DFT results

According to PBE, scandium aluminate in No. 12 (-2.25% (001) biaxial strain, out-of-plane dimension fixed) (remark: doubtful) has an effective mass of electrons of 1.34 m0.
At the PBEsol level, In3Ga2P3As2 in No. 160 shows an atomic volume of 24 Å³/atom.
According to GW (G0W0@PBE), lithium thioindate in No. 156 has a calculated energy gap of 1.9 eV. Measurements on LiInS2 (Pna21) find a band gap of 3.57 eV (298 K).
According to PET-OMat-S (machine-learned potential), Cd6STe5 in No. 8 has an atomic volume of 34 Å³/atom.